DFT results

Crystal & Space group & Method & Remark & Energy of formation [eV per atom] \\
\hline
Ca$_{2}$TiRuO$_{6}$ & Pmm2, #25 & DFT-LDA & - & -2.93 \\
PtCuAl & P3m1 & GGA-PBEsol & - & -0.35 \\
Au$_{4}$PbBi & F$\bar{4}$3m, #216 & GGA-PBEsol & doubtful: it includes the strain energy of another functional's geometry & -0.05 \\
Pb$_{2}$TiSnO$_{6}$ & I4/m, #87 & SCAN & doubtful: it includes the strain energy of another functional's geometry & -2.11 \\
CuPt-ordered In$_{0.5}$Al$_{0.5}$P & - & GGA-PBEsol & - & -0.37 \\
Ga$_{3}$P$_{2}$As & Cc, #9 & MACE-MPA-0 (machine-learned potential) & - & -0.41 \\
Zn$_{6}$SSe$_{5}$ & C2/m, #12 & PW91 & - & -0.48 \\
ordered Ta$_{0.5}$Nb$_{0.5}$O$_{2}$ & Pmmm, #47 & LAK & doubtful: it includes the strain energy of another functional's geometry & -2.80 \\
MoPdGe & P4/nmm, #129 & rSCAN & - & -0.08 \\
B$_{2}$NP & P$\bar{6}$m2, #187 & rev-vdW-DF2 & - & 0.11 \\
HoFe4Bi12 & Immm, orthorhombic & GGA-PBE & - & 0.11 \\
Ba$_{3}$O$_{2}$Se & I4/mmm, #139 & MACE-MPA-0 (machine-learned potential) & - & -2.21 \\
Sb$_{2}$ScAlO$_{6}$ & C2/m, #12 & GGA-PBEsol & - & -2.12 \\
ZrMoN$_{2}$ & R$\bar{3}$m, #166 & PET-OMat-S (machine-learned potential) & - & -1.00 \\
Sn3S2Se & C2/c & SevenNet-0 (machine-learned potential) & - & -0.42 \\
BaIn4Si3 & P4/mmm & GGA-PBE & - & 0.02 \\